{"compound": "LiTl2ScF6", "space_group": "P-3m1", "method": "r²SCAN", "volume [Å³/atom]": 16.1}